DFT results

- tetragonal Sr₄CdS₅ [#139]: WC electron effective mass m* 0.31 m_0
- trigonal LiSrRhF₆ [#149]: DFT-r2SCAN (remark: doubtful) electron effective mass m* 6.39 m_0
- SrZn2P2 [P-3m1], at 3 GPa: vdW-DF-C09 electron effective mass m* 0.32 m_0
- rhombohedral CdZn₄Se₃Te₂ [#160]: DFT-r2SCAN electron effective mass m* 0.10 m_0
- tetragonal MgZnGeSiP₄ [#82]: DFT (LDA) electron effective mass m* 0.49 m_0
- triclinic In₂SnTe₅ [#1]: mBJ electron effective mass m* 0.56 m_0
- trigonal ordered KSe₀.₂₅S₀.₇₅ [#156]: DFT-r2SCAN electron effective mass m* 0.63 m_0
- tetragonal Ac₂SeSBr₂ [#115]: r2SCAN+D3(BJ) electron effective mass m* 0.57 m_0
- tetragonal YTi₂TaO₈ [#119]: DFT-r2SCAN electron effective mass m* 1.09 m_0
- MgCdSn2O6 [Pm]: DFT-PBEsol electron effective mass m* 0.26 m_0
- monoclinic K₆F₄BrCl [#12]: DFT (LDA) electron effective mass m* 0.48 m_0
- trigonal In₃Al₂GaSb₆ [#157]: DFT-HSE06 electron effective mass m* 0.07 m_0
- tetragonal Ba₂SbH [#129]: DFT-PBEsol electron effective mass m* 0.18 m_0
- orthorhombic Al₄GaP₄As [#44]: AK13 electron effective mass m* 0.41 m_0
- Ba2AuP [Fm-3m]: PBEsol+D3 electron effective mass m* 0.12 m_0
- monoclinic Rb₂TiF₄Cl₂ [#12]: DFT-PBEsol (remark: doubtful) electron effective mass m* 9.30 m_0
- GaAl2As2P [I-4m2]: HLE17 electron effective mass m* 0.15 m_0
- rhombohedral GaAl₂B₂P₅ [#160]: DFT-r2SCAN electron effective mass m* 0.40 m_0
- monoclinic CaCdZnO₃ [#11]: DFT (LDA) electron effective mass m* 0.23 m_0
- hexagonal AuIrO₂ [#194]: LDA+U electron effective mass m* 0.64 m_0
- orthorhombic magnesium tantalate (MgTa₂O₆) [#38]: r2SCAN+D3(BJ) (remark: doubtful) electron effective mass m* 1.52 m_0
- tetragonal Li₂MgPbSe₄ [#82]: r2SCAN+rVV10 (remark: doubtful) electron effective mass m* 0.51 m_0
- rhombohedral Cd₃HgS₂Se₂ [#160]: HISS electron effective mass m* 0.12 m_0
- tetragonal SnSi₆C₇ [#119]: MGGAC electron effective mass m* 0.30 m_0